Computed values

Mg$_{2}$HgZn$_{5}$Te$_{8}$ (P3m1) by HSE => calculated minimum direct band gap 1.491 eV
ScTl$_{2}$InCl$_{6}$ (R3), +1.5% uniaxial strain along [1-100] by LC-ωPBE => calculated minimum direct band gap 8.560 eV
B5N4Sb (I-4) by r²SCAN => V/N 8.0 Å3/atom
CaAgI5Br (P1) by HSE12s => calculated energy band gap 0.00 eV